Computed values

- B2 ScAl (space group Pm-3m): r2SCAN + spin-orbit coupling (remark: not checked against measurements) spin-summed Fermi surface area 15.6 Å⁻², ⟨vF⟩ 5.40 ×10⁵ m/s, density of states at the Fermi level 0.357 states/(eV atom)
- Cu3Au-type Ir3Ti: DFT-PBEsol (remark: not checked against measurements) spin-summed Fermi surface area 39.9 Å⁻², ⟨vF⟩ 5.87 ×10⁵ m/s, density of states at the Fermi level 0.729 states/(eV atom)